{"compound": "NaZrBO4", "space_group": "Pnma, No. 62", "system": "temperature: 300, mass of: Na, mass: 40.1", "method": "Boltzmann equation in PET-MAD, on a structure that the potential relaxed and DFT didn't, with Na's mass set to 40.1", "share of the lattice thermal conductivity that is tunnelling between modes at 300 K by the Boltzmann equation in a learned potential, with one element's mass changed [%]": 10.66, "share of the heat-carrying phonons' scattering that is by four-phonon collisions at 300 K by the Boltzmann equation in a learned potential, with one element's mass changed [%]": 14.1, "free path beyond which half of the heat is carried at 300 K by the Boltzmann equation in a learned potential, with one element's mass changed [nm]": 12.6, "lattice thermal conductivity along a at 300 K by the Boltzmann equation in a learned potential, with one element's mass changed [W/(m K)]": 1.96, "lattice thermal conductivity along b at 300 K by the Boltzmann equation in a learned potential, with one element's mass changed [W/(m K)]": 6.43, "lattice thermal conductivity along c at 300 K by the Boltzmann equation in a learned potential, with one element's mass changed [W/(m K)]": 2.53}
{"compound": "Mg2TiO4", "space_group": "Fd-3m", "system": "temperature: 300, mass of: Mg, mass: 50.9", "method": "Boltzmann equation in PET-MAD, on a structure that the potential relaxed and DFT didn't, with Mg's mass set to 50.9", "share of the lattice thermal conductivity that is tunnelling between modes at 300 K by the Boltzmann equation in a learned potential, with one element's mass changed [%]": 2.90, "share of the heat-carrying phonons' scattering that is by four-phonon collisions at 300 K by the Boltzmann equation in a learned potential, with one element's mass changed [%]": 3.2, "free path beyond which half of the heat is carried at 300 K by the Boltzmann equation in a learned potential, with one element's mass changed [nm]": 84.0, "lattice thermal conductivity along a at 300 K by the Boltzmann equation in a learned potential, with one element's mass changed [W/(m K)]": 21.61, "lattice thermal conductivity along b at 300 K by the Boltzmann equation in a learned potential, with one element's mass changed [W/(m K)]": 21.61, "lattice thermal conductivity along c at 300 K by the Boltzmann equation in a learned potential, with one element's mass changed [W/(m K)]": 21.61}
{"compound": "LiYCl4", "space_group": "I41/a, No. 88", "system": "temperature: 300, mass of: Y, mass: 138.9", "method": "Boltzmann equation in PET-MAD, on a structure that the potential relaxed and DFT didn't, with Y's mass set to 138.9", "share of the lattice thermal conductivity that is tunnelling between modes at 300 K by the Boltzmann equation in a learned potential, with one element's mass changed [%]": 21.00, "share of the heat-carrying phonons' scattering that is by four-phonon collisions at 300 K by the Boltzmann equation in a learned potential, with one element's mass changed [%]": 8.0, "free path beyond which half of the heat is carried at 300 K by the Boltzmann equation in a learned potential, with one element's mass changed [nm]": 13.8, "lattice thermal conductivity along a at 300 K by the Boltzmann equation in a learned potential, with one element's mass changed [W/(m K)]": 1.35, "lattice thermal conductivity along b at 300 K by the Boltzmann equation in a learned potential, with one element's mass changed [W/(m K)]": 1.35, "lattice thermal conductivity along c at 300 K by the Boltzmann equation in a learned potential, with one element's mass changed [W/(m K)]": 1.30}
{"compound": "MgTe", "space_group": "F-43m", "system": "temperature: 300, mass of: Mg, mass: 112.4", "method": "Boltzmann equation in PET-MAD, on a structure that the potential relaxed and DFT didn't, with Mg's mass set to 112.4", "share of the lattice thermal conductivity that is tunnelling between modes at 300 K by the Boltzmann equation in a learned potential, with one element's mass changed [%]": 1.11, "share of the heat-carrying phonons' scattering that is by four-phonon collisions at 300 K by the Boltzmann equation in a learned potential, with one element's mass changed [%]": 19.6, "free path beyond which half of the heat is carried at 300 K by the Boltzmann equation in a learned potential, with one element's mass changed [nm]": 115.4, "lattice thermal conductivity along a at 300 K by the Boltzmann equation in a learned potential, with one element's mass changed [W/(m K)]": 9.57, "lattice thermal conductivity along b at 300 K by the Boltzmann equation in a learned potential, with one element's mass changed [W/(m K)]": 9.57, "lattice thermal conductivity along c at 300 K by the Boltzmann equation in a learned potential, with one element's mass changed [W/(m K)]": 9.57}
{"compound": "CaMgZnP2", "space_group": "P3m1, No. 156", "system": "temperature: 300, mass of: Ca, mass: 24.3", "method": "Boltzmann equation in PET-MAD, on a structure that the potential relaxed and DFT didn't, with Ca's mass set to 24.3", "share of the lattice thermal conductivity that is tunnelling between modes at 300 K by the Boltzmann equation in a learned potential, with one element's mass changed [%]": 2.63, "share of the heat-carrying phonons' scattering that is by four-phonon collisions at 300 K by the Boltzmann equation in a learned potential, with one element's mass changed [%]": 5.7, "free path beyond which half of the heat is carried at 300 K by the Boltzmann equation in a learned potential, with one element's mass changed [nm]": 26.4, "lattice thermal conductivity along a at 300 K by the Boltzmann equation in a learned potential, with one element's mass changed [W/(m K)]": 5.27, "lattice thermal conductivity along b at 300 K by the Boltzmann equation in a learned potential, with one element's mass changed [W/(m K)]": 5.27, "lattice thermal conductivity along c at 300 K by the Boltzmann equation in a learned potential, with one element's mass changed [W/(m K)]": 3.52}
{"compound": "Cd4BeSe5", "space_group": "I-4", "system": "temperature: 300, mass of: Cd, mass: 200.6", "method": "Boltzmann equation in PET-MAD, on a structure that the potential relaxed and DFT didn't, with Cd's mass set to 200.6", "share of the lattice thermal conductivity that is tunnelling between modes at 300 K by the Boltzmann equation in a learned potential, with one element's mass changed [%]": 1.78, "share of the heat-carrying phonons' scattering that is by four-phonon collisions at 300 K by the Boltzmann equation in a learned potential, with one element's mass changed [%]": 18.0, "free path beyond which half of the heat is carried at 300 K by the Boltzmann equation in a learned potential, with one element's mass changed [nm]": 190.2, "lattice thermal conductivity along a at 300 K by the Boltzmann equation in a learned potential, with one element's mass changed [W/(m K)]": 3.63, "lattice thermal conductivity along b at 300 K by the Boltzmann equation in a learned potential, with one element's mass changed [W/(m K)]": 3.63, "lattice thermal conductivity along c at 300 K by the Boltzmann equation in a learned potential, with one element's mass changed [W/(m K)]": 3.53}
{"compound": "ZnBeO2", "space_group": "I-42d, No. 122", "system": "temperature: 300, mass of: Be, mass: 65.4", "method": "Boltzmann equation in PET-MAD, on a structure that the potential relaxed and DFT didn't, with Be's mass set to 65.4", "share of the lattice thermal conductivity that is tunnelling between modes at 300 K by the Boltzmann equation in a learned potential, with one element's mass changed [%]": 1.54, "share of the heat-carrying phonons' scattering that is by four-phonon collisions at 300 K by the Boltzmann equation in a learned potential, with one element's mass changed [%]": 4.8, "free path beyond which half of the heat is carried at 300 K by the Boltzmann equation in a learned potential, with one element's mass changed [nm]": 99.1, "lattice thermal conductivity along a at 300 K by the Boltzmann equation in a learned potential, with one element's mass changed [W/(m K)]": 27.83, "lattice thermal conductivity along b at 300 K by the Boltzmann equation in a learned potential, with one element's mass changed [W/(m K)]": 27.83, "lattice thermal conductivity along c at 300 K by the Boltzmann equation in a learned potential, with one element's mass changed [W/(m K)]": 22.40}
{"compound": "ScInTe3", "space_group": "R3m, No. 160", "system": "temperature: 300, mass of: Sc, mass: 114.8", "method": "Boltzmann equation in PET-MAD, on a structure that the potential relaxed and DFT didn't, with Sc's mass set to 114.8", "share of the lattice thermal conductivity that is tunnelling between modes at 300 K by the Boltzmann equation in a learned potential, with one element's mass changed [%]": 1.11, "share of the heat-carrying phonons' scattering that is by four-phonon collisions at 300 K by the Boltzmann equation in a learned potential, with one element's mass changed [%]": 8.9, "free path beyond which half of the heat is carried at 300 K by the Boltzmann equation in a learned potential, with one element's mass changed [nm]": 41.7, "lattice thermal conductivity along a at 300 K by the Boltzmann equation in a learned potential, with one element's mass changed [W/(m K)]": 4.64, "lattice thermal conductivity along b at 300 K by the Boltzmann equation in a learned potential, with one element's mass changed [W/(m K)]": 4.64, "lattice thermal conductivity along c at 300 K by the Boltzmann equation in a learned potential, with one element's mass changed [W/(m K)]": 1.08}